Relaxed structures from a DFT study of W on Si's site near the interface of SiO2 on Si3N4

They can include metastable forms and reference structures, such as a clean host or a free molecule. Learned potentials proposed many of the starting structures, and made any amorphous part.

A periodic cell (H11N81O75Si96W, charge -2), relaxed in HSE06:
264
Lattice="11.3 0 0 0 11.3 0 0.0291 0.0511 25.4063" pbc="T T T"
O 8.391 8.85 0.017
O 6.272 10.129 0.127
Si 6.845 8.611 0.259
O 10.492 10.603 0.308
O 8.953 5.977 0.368
Si 1.077 7.884 0.361
Si 3.179 9.733 0.359
Si 9.631 2.261 0.619
N 10.686 7.915 0.585
O 11.138 2.845 0.739
O 4.996 5.927 0.833
N 4.147 8.357 0.845
Si 1.191 1.904 0.938
N 1.664 9.355 1.027
Si 3.514 3.788 1.084
Si 6.117 4.805 1.095
N 3.788 11.166 1.079
N 8.348 3.145 1.283
Si 1.352 5.799 1.273
Si 5.511 10.933 1.266
O 2.578 2.512 1.483
Si 9.944 6.655 1.468
N 6.279 1.064 1.591
N 5.079 3.53 1.717
N 9.26 0.915 1.789
N 6.595 7.974 1.854
Si 10.602 11.18 1.858
Si 7.783 1.643 2.04
N 2.653 4.955 2.03
N 11.113 5.514 2.002
N 0.67 0.92 2.212
N 7.106 5.29 2.442
Si 5.007 8.452 2.384
Si 5.525 2.191 2.695
Si 1.248 9.335 2.722
Si 8.062 3.92 2.794
N 5.213 10.097 2.792
N 10.91 9.932 2.927
Si 3.772 11.077 2.873
Si 7.357 6.928 2.968
N 9.1 7.117 2.951
H 10.251 9.175 3.042
N 1.293 7.82 3.319
N 7.09 2.57 3.386
Si 10.995 4.662 3.469
H 3.392 7.27 3.529
N 4.32 1.31 3.611
N 0.916 3.481 3.641
Si 2.409 4.357 3.63
N 2.402 10.337 3.55
N 4.349 7.561 3.702
Si 0.721 1.762 3.788
N 9.499 3.876 3.753
H 9.732 1.903 4.073
N 10.489 1.377 4.476
N 2.408 5.731 4.601
Si 9.644 6.711 4.556
N 6.771 7.377 4.585
N 11.136 5.969 4.692
Si 1.294 6.979 4.703
N 3.45 3.6 4.827
N 1.946 1.236 4.927
Si 3.516 1.944 5.041
N 8.406 5.555 5.143
Si 1.901 10.807 5.12
H 7.418 2.464 5.188
Si 5.182 7.239 5.151
Si 9.025 4.028 5.452
N 0.332 10.474 5.684
Si 10.291 0.356 5.768
Si 3.262 5.016 5.838
Si 7.742 6.854 5.912
N 9.224 7.785 5.854
N 8.057 2.71 5.954
N 4.816 5.7 6.016
H 10.845 4.987 6.342
N 1.869 7.668 6.257
N 3.04 10.169 6.274
N 8.926 10.708 6.263
H 5.531 10.72 6.385
N 4.161 1.589 6.646
N 5.034 8.307 6.563
N 10.164 4.304 6.66
Si 3.321 8.537 6.817
Si 9.274 9.1 6.875
Si 4.261 11.176 6.941
N 10.702 0.869 7.342
N 2.275 5.145 7.311
Si 5.75 5.294 7.409
N 6.962 6.574 7.393
Si 0.334 10.658 7.381
Si 7.458 2.511 7.538
N 6.052 3.566 7.633
Si 1.857 6.768 7.738
N 7.67 9.189 7.719
Si 7.972 10.915 7.725
Si 6.301 8.158 7.828
N 6.789 0.888 7.908
N 10.745 9.293 7.943
N 1.615 0.226 8.143
Si 4.669 2.566 8.06
Si 10.245 3.809 8.244
N 0.578 3.169 8.286
Si 0.524 1.509 8.412
N 3.175 7.678 8.358
N 8.913 2.736 8.51
Si 1.964 4.069 8.593
N 4.212 10.879 8.678
N 3.258 3.083 8.873
N 4.896 5.535 8.856
N 0.592 6.945 8.932
Si 5.66 0.389 9.221
N 8.863 11.17 9.175
Si 0.245 8.598 9.271
Si 4.312 7.012 9.449
Si 2.591 10.98 9.412
N 5.628 8.151 9.462
Si 9.412 1.461 9.555
N 10.228 4.864 9.601
H 5.3 4.977 9.597
N 5.098 1.879 9.696
N 1.696 9.552 9.844
N 11.087 1.267 9.972
N 1.735 4.851 10.134
H 9.393 4.822 10.164
Si 0.265 5.745 10.191
N 6.459 10.668 10.297
Si 3.562 2.296 10.398
N 2.412 0.991 10.664
Si 8.049 11.199 10.666
Si 5.897 9.138 10.829
N 10.919 8.673 10.874
N 8.453 1.59 10.962
N 3.899 6.476 11.049
H 8.821 7.022 11.025
Si 2.939 5.019 11.336
Si 0.659 0.853 11.363
Si 1.188 9.202 11.439
N 3.652 3.461 11.709
N 11.192 6.251 11.837
Si 9.994 7.527 11.75
O 7.099 8.751 11.894
N 4.524 9.137 11.924
N 8.73 10.777 12.218
Si 3.792 7.619 12.323
N 0.967 10.661 12.261
N 2.063 8.013 12.384
Si 9.092 1.191 12.473
N 10.808 1.585 12.593
O 2.24 5.41 12.767
Si 1.175 6.621 12.932
O 5.566 4.7 12.986
Si 7.488 9.932 12.986
N 6.129 11.046 13.027
Si 4.47 3.501 13.273
N 9.616 8.14 13.303
Si 4.672 10.204 13.312
H 10.198 8.94 13.527
O 3.324 11.073 13.476
O 8.01 1.695 13.608
O 5.355 2.205 13.617
N 4.668 7.04 13.776
Si 1.766 10.721 13.76
Si 6.511 1.146 13.935
Si 5.999 5.929 13.947
O 7.452 6.718 13.911
Si 0.094 1.806 14.164
O 0.959 3.142 14.411
O 0.88 6.899 14.515
Si 8.43 7.91 14.514
O 1.097 0.612 14.564
O 3.487 3.686 14.592
N 7.615 9.425 14.63
O 1.544 9.427 14.673
N 4.909 9.535 14.908
O 10.152 1.671 15.167
Si 4.559 7.914 15.265
O 6.451 0.525 15.449
O 6.181 5.135 15.36
Si 2.167 3.319 15.505
Si 1.565 8.033 15.479
Si 6.354 10.188 15.619
O 3.087 7.648 15.847
O 9.153 7.734 15.942
O 2.392 1.903 16.306
O 5.673 7.381 16.346
O 1.601 4.42 16.582
Si 6.378 5.952 16.74
Si 10.196 1.927 16.757
O 0.874 8.268 16.907
O 10.471 3.463 17.002
O 10.647 5.912 16.959
O 6.286 9.957 17.229
O 8.749 1.535 17.288
O 7.893 6.06 17.292
Si 9.351 6.802 17.255
Si 1.69 0.93 17.442
O 0.089 1.079 17.425
Si 0.195 4.621 17.461
O 1.93 10.61 17.476
O 5.559 5.146 17.83
Si 1.265 9.269 18.141
O 4.746 2.761 18.285
O 4.439 0.113 18.64
Si 5.901 10.733 18.61
Si 7.998 1.777 18.684
O 7.3 3.24 18.728
O 9.595 7.55 18.671
O 6.857 0.687 18.797
O 2.35 1.526 18.785
Si 5.809 3.88 18.79
O 11.132 9.657 18.801
O 0.344 4.599 19.021
Si 3.933 1.596 19.074
O 2.248 8.517 19.207
Si 9.985 8.826 19.597
O 9.051 1.46 19.848
O 8.576 9.579 19.829
O 6.048 9.787 19.917
O 5.612 4.52 20.246
O 1.131 6.463 20.338
O 3.746 6.455 20.338
Si 2.415 7.42 20.441
O 1.976 3.68 20.538
O 4.13 2.047 20.606
Si 0.773 4.841 20.657
Si 7.354 9.773 20.892
O 10.579 8.672 21.1
Si 4.736 5.49 21.193
O 10.593 4.323 21.298
Si 8.953 0.906 21.372
Si 3.12 3.01 21.437
O 7.639 11.235 21.577
O 10.221 11.262 21.698
O 2.66 8.235 21.831
O 7.191 8.593 21.983
O 3.926 4.34 22.082
O 5.714 6.398 22.075
O 8.931 2.285 22.206
Si 10.799 9.847 22.226
O 1.348 5.232 22.343
O 2.549 1.97 22.52
O 1.059 10.088 22.53
Si 10.054 3.439 22.555
Si 6.753 7.314 22.917
O 11.289 2.564 23.095
Si 2.11 9.013 23.141
O 8.055 6.414 23.269
O 10.058 9.326 23.548
Si 1.52 2.581 23.633
O 9.342 4.282 23.762
W 2.323 5.008 23.837
O 3.619 6.535 24.1
O 1.31 8.018 24.134
O 3.19 9.756 24.11
N 6.09 7.75 24.428
Si 8.33 5.336 24.466
H 9.388 1.801 24.689
O 1.539 1.466 24.843
O 3.652 4.027 24.914
O 6.915 4.747 25.039
N 1.16 5.227 25.087
Si 4.649 7.136 25.17
Si 9.953 9.243 25.155

A periodic cell (H11N81O75Si96W, charge +2), relaxed in HSE06:
264
Lattice="11.3 0 0 0 11.3 0 0.0291 0.0511 25.4063" pbc="T T T"
Si 1.041 7.986 -0.002
O 6.3 10.158 0.132
O 8.491 8.957 0.17
O 9.053 5.906 0.31
Si 6.947 8.683 0.301
Si 3.252 9.733 0.295
O 10.598 10.631 0.3
N 1.786 6.444 0.359
N 10.749 7.864 0.434
Si 9.602 2.264 0.644
O 5.044 5.902 0.716
N 4.208 8.372 0.831
O 11.065 2.959 0.855
N 1.707 9.263 0.861
Si 1.106 2.009 0.973
Si 6.197 4.788 1.034
N 3.783 11.158 1.055
N 8.296 3.119 1.282
Si 3.5 3.891 1.278
Si 5.516 10.941 1.271
O 2.545 2.61 1.378
Si 10.005 6.611 1.412
N 6.274 1.068 1.585
N 5.098 3.524 1.621
N 9.262 0.884 1.783
N 6.624 7.979 1.846
Si 10.638 11.171 1.877
N 11.223 5.51 1.984
Si 7.777 1.617 2.067
Si 1.516 6.144 2.05
N 0.703 0.917 2.189
N 2.741 4.987 2.306
N 7.13 5.295 2.396
Si 5.052 8.458 2.418
Si 1.309 9.218 2.585
Si 5.514 2.182 2.681
Si 8.047 3.909 2.808
N 10.991 9.791 2.815
N 5.209 10.106 2.79
N 9.159 7.108 2.879
Si 3.75 11.058 2.863
Si 7.398 6.925 2.966
H 10.268 9.098 2.967
N 1.486 7.564 3.08
N 7.059 2.574 3.388
Si 10.992 4.609 3.456
H 3.589 6.986 3.508
N 2.39 10.206 3.488
N 4.274 1.323 3.567
N 0.913 3.423 3.678
N 9.507 3.841 3.729
N 4.413 7.527 3.708
Si 0.726 1.694 3.819
Si 2.406 4.245 3.845
H 9.754 1.893 4.11
N 10.48 1.263 4.413
Si 9.662 6.715 4.528
N 11.174 5.995 4.614
N 6.829 7.381 4.573
N 2.432 5.679 4.701
Si 1.349 6.922 4.755
N 1.976 1.143 4.883
N 3.447 3.536 4.98
Si 3.534 1.871 5.101
N 8.435 5.554 5.071
Si 1.906 10.719 5.106
H 7.414 2.463 5.207
Si 5.252 7.215 5.18
Si 9.031 4.027 5.464
N 0.337 10.403 5.651
Si 10.291 0.3 5.767
N 9.277 7.768 5.831
N 8.074 2.708 5.948
Si 7.795 6.845 5.917
Si 3.316 5.002 5.96
N 4.876 5.668 6.01
N 1.868 7.694 6.217
N 3.09 10.134 6.217
N 8.93 10.67 6.255
H 10.821 5.048 6.403
H 5.566 10.668 6.394
N 5.078 8.277 6.561
N 4.193 1.529 6.656
N 10.156 4.333 6.664
Si 3.37 8.523 6.812
Si 9.306 9.078 6.889
Si 4.299 11.125 6.957
N 10.746 0.847 7.292
N 2.282 5.165 7.352
Si 5.802 5.262 7.43
N 7.012 6.544 7.382
Si 0.36 10.631 7.369
Si 7.479 2.478 7.549
N 6.074 3.535 7.631
N 7.708 9.149 7.72
Si 7.99 10.889 7.739
Si 1.84 6.787 7.756
N 6.801 0.86 7.899
Si 6.344 8.126 7.861
N 10.769 9.273 7.932
N 1.64 0.2 8.12
Si 4.69 2.541 8.08
N 0.593 3.153 8.245
Si 10.259 3.789 8.251
N 3.181 7.681 8.325
Si 0.541 1.488 8.401
N 8.94 2.7 8.492
Si 1.965 4.056 8.621
N 4.221 10.836 8.677
N 4.913 5.534 8.841
N 3.275 3.079 8.861
N 0.586 6.944 8.932
Si 5.671 0.358 9.227
N 8.886 11.154 9.174
Si 0.242 8.6 9.298
Si 4.316 7.006 9.448
Si 2.596 10.964 9.421
N 5.636 8.134 9.462
Si 9.415 1.449 9.579
N 10.229 4.85 9.59
H 5.279 4.969 9.599
N 5.101 1.849 9.69
N 1.693 9.544 9.852
N 11.097 1.261 9.955
N 1.724 4.832 10.146
H 9.39 4.811 10.15
Si 0.255 5.733 10.202
N 6.478 10.635 10.283
Si 3.571 2.29 10.404
N 2.413 0.99 10.645
Si 8.062 11.167 10.671
Si 5.885 9.127 10.847
N 10.91 8.675 10.886
N 8.448 1.565 10.968
N 3.879 6.483 11.034
H 8.807 7.027 11.022
Si 2.938 5.014 11.345
Si 0.656 0.854 11.364
Si 1.181 9.205 11.457
N 3.679 3.468 11.697
N 11.177 6.247 11.831
Si 9.973 7.527 11.761
O 7.069 8.731 11.916
N 4.489 9.155 11.909
N 8.719 10.75 12.223
Si 3.775 7.627 12.322
N 0.96 10.674 12.261
N 2.047 8.009 12.389
Si 9.091 1.164 12.482
N 10.796 1.591 12.588
O 2.239 5.409 12.768
Si 1.162 6.611 12.924
O 5.604 4.726 12.965
Si 7.458 9.925 12.996
N 6.106 11.046 13.024
Si 4.53 3.515 13.25
N 9.597 8.144 13.313
Si 4.627 10.231 13.305
H 10.176 8.95 13.527
O 3.28 11.115 13.497
O 5.411 2.22 13.57
O 8.05 1.635 13.658
N 4.647 7.045 13.772
Si 1.72 10.75 13.781
Si 6.521 1.136 13.939
Si 5.987 5.944 13.956
O 7.44 6.724 13.951
Si 0.118 1.882 14.132
O 1.163 3.102 14.221
O 0.846 6.885 14.503
Si 8.407 7.928 14.524
O 0.956 0.58 14.608
O 3.597 3.704 14.607
N 7.575 9.433 14.647
O 1.522 9.434 14.666
N 4.854 9.543 14.892
O 10.255 2.135 15.206
Si 4.514 7.921 15.257
Si 2.244 3.293 15.421
O 6.126 5.153 15.383
Si 1.532 8.03 15.44
O 6.408 0.53 15.456
Si 6.29 10.193 15.611
O 3.043 7.647 15.849
O 9.132 7.774 15.96
O 2.401 1.89 16.279
O 5.614 7.404 16.365
O 1.569 4.397 16.46
Si 10.25 1.999 16.805
O 10.517 5.796 16.826
Si 6.322 5.981 16.751
O 0.801 8.258 16.861
O 8.744 1.628 17.19
Si 9.308 6.788 17.216
O 6.139 9.979 17.228
O 0.071 0.951 17.297
O 7.838 6.098 17.316
Si 1.678 0.904 17.393
Si 0.241 4.682 17.376
O 10.644 3.367 17.537
O 1.967 10.582 17.521
O 5.537 5.18 17.887
Si 1.2 9.253 18.078
O 4.691 2.805 18.386
Si 7.979 1.786 18.585
Si 5.828 10.775 18.6
O 6.848 0.689 18.718
O 7.277 3.244 18.745
O 9.663 7.493 18.655
O 4.386 0.184 18.803
O 2.261 1.577 18.761
Si 5.8 3.904 18.815
O 11.095 9.691 18.761
O 0.619 5.133 18.886
Si 3.827 1.664 19.139
O 2.054 8.352 19.177
Si 9.964 8.828 19.526
O 9.072 1.423 19.72
O 8.557 9.575 19.76
O 6.014 9.808 19.902
O 3.827 6.545 20.228
O 5.6 4.512 20.312
Si 2.481 7.438 20.436
Si 0.695 4.952 20.47
O 3.917 2.176 20.689
O 1.774 3.779 20.755
Si 7.345 9.814 20.814
O 1.328 6.387 20.996
Si 4.789 5.611 21.147
O 10.565 8.711 21.058
Si 8.915 0.94 21.249
O 10.605 4.52 21.248
Si 3.08 3.252 21.525
O 7.616 11.281 21.495
O 2.868 8.424 21.687
O 10.176 11.318 21.703
O 8.83 2.389 21.999
O 5.774 6.5 22.049
O 7.272 8.668 21.965
O 3.796 4.65 22.099
Si 10.769 9.894 22.158
Si 9.962 3.491 22.367
O 1.05 10.145 22.477
O 2.627 2.429 22.831
O 11.177 2.496 22.787
Si 6.862 7.385 22.861
Si 2.204 9.139 22.941
O 8.139 6.447 23.218
O 10.119 9.35 23.538
Si 1.237 2.682 23.564
O 9.379 4.287 23.661
O 1.223 4.398 23.729
O 1.433 7.888 23.792
O 3.873 6.77 23.943
O 3.205 9.767 24.05
W 2.411 5.708 24.245
Si 8.383 5.341 24.387
N 6.278 7.815 24.428
H 9.476 1.831 24.682
O 1.316 1.684 24.817
O 6.968 4.756 24.965
O 3.324 4.469 25.102
Si 10.001 9.313 25.136
Si 4.882 7.251 25.186

A periodic cell (H11N81O75Si96W, charge -3, net moment 1 μB), relaxed in HSE06:
264
Lattice="11.3 0 0 0 11.3 0 0.0291 0.0511 25.4063" pbc="T T T"
O 8.403 8.848 0.013
O 6.287 10.129 0.121
Si 6.857 8.609 0.257
O 10.499 10.605 0.309
O 8.963 5.985 0.369
Si 1.093 7.887 0.354
Si 3.193 9.737 0.355
Si 9.646 2.264 0.625
N 10.701 7.914 0.579
O 11.153 2.849 0.735
O 5.009 5.929 0.834
N 4.162 8.36 0.842
Si 1.203 1.904 0.94
N 1.677 9.36 1.018
Si 3.528 3.789 1.083
Si 6.129 4.808 1.102
N 3.806 11.169 1.07
N 8.365 3.15 1.286
Si 1.37 5.81 1.283
Si 5.528 10.936 1.262
O 2.593 2.513 1.474
Si 9.959 6.657 1.47
N 6.298 1.067 1.584
N 5.094 3.531 1.714
N 9.274 0.917 1.792
N 6.611 7.974 1.851
Si 10.616 11.182 1.862
Si 7.799 1.647 2.043
N 2.67 4.957 2.027
N 11.128 5.516 1.998
N 0.682 0.923 2.212
N 7.121 5.292 2.444
Si 5.024 8.454 2.384
Si 5.541 2.192 2.692
Si 1.266 9.335 2.718
Si 8.079 3.923 2.801
N 5.229 10.1 2.785
N 9.118 7.12 2.949
N 10.927 9.928 2.92
Si 3.786 11.081 2.867
Si 7.375 6.932 2.973
H 10.266 9.175 3.048
N 1.315 7.813 3.3
N 7.103 2.573 3.384
Si 11.014 4.666 3.47
H 3.426 7.249 3.531
N 2.416 10.342 3.537
N 4.336 1.312 3.597
N 0.934 3.485 3.635
Si 2.428 4.359 3.631
N 4.375 7.562 3.702
Si 0.738 1.765 3.795
N 9.519 3.88 3.752
H 9.752 1.912 4.101
N 10.512 1.377 4.486
N 2.433 5.738 4.591
Si 9.665 6.712 4.559
N 6.796 7.384 4.583
N 11.159 5.974 4.683
Si 1.319 6.985 4.697
N 3.472 3.606 4.817
N 1.973 1.241 4.913
Si 3.54 1.95 5.037
N 8.426 5.557 5.141
Si 1.925 10.811 5.118
H 7.45 2.456 5.204
Si 5.209 7.246 5.158
Si 9.052 4.031 5.459
N 0.36 10.479 5.68
Si 10.325 0.364 5.794
Si 3.286 5.024 5.836
N 9.25 7.788 5.849
Si 7.768 6.862 5.915
N 8.103 2.703 5.955
N 4.842 5.704 6.009
N 1.891 7.675 6.243
N 3.079 10.169 6.24
H 5.579 10.746 6.25
N 8.964 10.702 6.269
H 10.873 4.99 6.36
N 4.206 1.591 6.617
N 5.063 8.317 6.559
N 10.191 4.303 6.662
Si 3.347 8.545 6.812
Si 9.313 9.097 6.883
Si 4.33 11.168 6.881
N 2.291 5.147 7.294
N 10.738 0.86 7.365
Si 5.783 5.293 7.404
N 6.984 6.583 7.39
Si 0.368 10.655 7.385
Si 7.505 2.501 7.546
N 6.099 3.571 7.606
Si 1.873 6.769 7.728
N 7.704 9.187 7.725
Si 8.027 10.914 7.741
Si 6.326 8.168 7.838
N 6.835 0.873 7.878
N 10.781 9.283 7.932
Si 4.711 2.572 8.035
N 1.649 0.209 8.138
Si 10.287 3.778 8.241
N 0.622 3.148 8.255
N 3.197 7.67 8.338
Si 0.558 1.487 8.469
N 8.954 2.712 8.52
Si 1.995 4.059 8.577
N 4.285 10.835 8.593
N 4.925 5.537 8.847
N 3.312 3.103 8.85
N 0.605 6.945 8.913
Si 5.691 0.376 9.178
N 8.9 11.163 9.201
Si 0.285 8.604 9.273
Si 4.326 7.007 9.441
Si 2.663 10.957 9.383
N 5.635 8.15 9.462
Si 9.454 1.458 9.615
N 5.165 1.883 9.636
N 10.246 4.86 9.577
H 5.299 4.959 9.587
N 1.736 9.534 9.834
N 11.129 1.309 10.029
N 1.749 4.856 10.105
H 9.45 4.738 10.182
Si 0.276 5.746 10.168
N 6.456 10.66 10.286
Si 3.624 2.26 10.36
N 2.598 0.91 10.579
Si 8.039 11.194 10.668
Si 5.865 9.148 10.832
N 10.929 8.697 10.861
N 8.405 1.584 10.962
N 3.896 6.478 11.036
H 8.826 7.056 10.979
Si 2.942 5.007 11.312
Si 1.186 9.272 11.436
Si 0.747 1.078 11.505
N 3.668 3.458 11.671
Si 9.996 7.549 11.719
N 11.184 6.259 11.807
O 7.037 8.738 11.915
N 4.478 9.151 11.918
N 8.648 10.778 12.24
Si 3.759 7.624 12.307
N 0.96 10.72 12.258
N 2.043 8.03 12.379
Si 8.979 1.199 12.51
N 10.613 1.598 12.671
O 2.231 5.417 12.736
Si 1.163 6.63 12.904
O 5.536 4.676 13.004
Si 7.409 9.935 12.991
N 6.05 11.041 13.042
Si 4.407 3.495 13.266
N 9.595 8.145 13.279
Si 4.594 10.207 13.324
H 10.14 8.976 13.482
O 7.88 1.71 13.626
O 3.269 11.089 13.555
O 5.242 2.184 13.663
N 4.646 7.033 13.764
Si 1.691 10.759 13.776
Si 5.972 5.92 13.939
O 7.431 6.704 13.901
Si 6.408 1.136 13.961
Si 11.286 1.813 14.174
O 0.874 3.141 14.442
O 0.848 6.889 14.492
Si 8.405 7.908 14.486
O 0.964 0.595 14.621
O 3.411 3.71 14.577
N 7.566 9.411 14.631
O 1.483 9.434 14.671
N 4.859 9.518 14.917
O 10.074 1.734 15.231
Si 4.514 7.897 15.254
O 6.159 5.14 15.362
O 6.373 0.504 15.473
Si 2.104 3.309 15.492
Si 1.521 8.034 15.451
Si 6.304 10.165 15.623
O 3.039 7.632 15.825
O 9.128 7.724 15.919
O 2.371 1.894 16.29
O 5.616 7.375 16.358
O 1.539 4.385 16.605
Si 6.341 5.958 16.739
Si 10.156 1.917 16.811
O 0.847 8.253 16.899
O 10.596 5.888 16.951
O 10.394 3.441 17.161
Si 9.318 6.805 17.238
O 6.265 9.943 17.244
O 8.719 1.466 17.334
O 7.851 6.085 17.306
Si 1.668 0.921 17.419
O 0.069 1.067 17.443
Si 0.149 4.612 17.49
O 1.917 10.599 17.462
O 5.534 5.134 17.829
Si 1.253 9.259 18.121
O 4.732 2.743 18.277
Si 5.878 10.716 18.621
O 4.412 0.091 18.652
Si 7.966 1.757 18.711
O 7.28 3.227 18.731
O 9.58 7.56 18.653
O 2.332 1.515 18.767
Si 5.791 3.868 18.781
O 11.13 9.654 18.801
O 6.816 0.678 18.852
O 0.338 4.665 19.047
Si 3.911 1.581 19.062
O 2.242 8.512 19.195
Si 9.975 8.828 19.585
O 8.569 9.588 19.827
O 9.02 1.464 19.881
O 6.035 9.77 19.931
O 5.598 4.508 20.241
O 3.747 6.459 20.337
O 1.131 6.487 20.386
Si 2.421 7.433 20.44
O 1.958 3.686 20.541
O 4.107 2.043 20.594
Si 0.765 4.859 20.674
Si 7.349 9.766 20.895
O 10.563 8.673 21.094
Si 4.733 5.486 21.187
O 10.586 4.325 21.316
Si 8.94 0.899 21.397
Si 3.107 3.01 21.429
O 7.633 11.219 21.603
O 10.216 11.26 21.709
O 2.688 8.257 21.823
O 7.199 8.577 21.979
O 3.918 4.338 22.076
O 5.718 6.385 22.073
O 8.929 2.276 22.238
Si 10.799 9.841 22.221
O 1.344 5.227 22.358
O 2.547 1.971 22.519
O 1.06 10.084 22.519
Si 10.055 3.433 22.568
Si 6.759 7.301 22.915
O 11.294 2.56 23.1
Si 2.121 9.021 23.134
O 8.061 6.402 23.267
O 10.069 9.32 23.549
Si 1.525 2.58 23.639
O 9.353 4.279 23.779
W 2.333 5.005 23.842
O 3.631 6.535 24.099
O 1.326 8.02 24.126
O 3.2 9.764 24.104
N 6.102 7.747 24.425
Si 8.34 5.335 24.475
H 9.4 1.8 24.697
O 1.546 1.461 24.844
O 3.668 4.027 24.911
O 6.925 4.747 25.044
N 1.179 5.235 25.095
Si 4.66 7.137 25.17
Si 9.966 9.243 25.157
